Simulation summary

When WVSe2Te2 in P3m1 is calculated with rev-vdW-DF2, the net magnetic moment μ is 0.14 μB per atom.